Calculated properties

TiN(111), with a full layer of NH in the places of the next N, intact adsorbed AlMe2(OiPr), coverage 1.08 per nm² by r2SCAN on r2SCAN+rVV10 geometries (remark: an idealized termination) => electron work function (EWF) with adsorbate 3.67 eV
bare Cu(100), reacted Sn(NMe2)4 (split into C6H18N3Sn (on Cu) and C2H6N (on Cu)), coverage 0.99 per nm² by r2SCAN on r2SCAN+rVV10 geometries (remark: other products may be lower) => electron work function (EWF) with adsorbate 3.87 eV
adsorbate-free Pt(111), intact adsorbed NH3, coverage 0.94 per nm² by r2SCAN on r2SCAN+rVV10 geometries => electron work function (EWF) with adsorbate 4.71 eV
bare Co(0001), intact adsorbed tBuCOOH, coverage 1.19 per nm² by r2SCAN on r2SCAN+rVV10 geometries => electron work function (EWF) with adsorbate 3.75 eV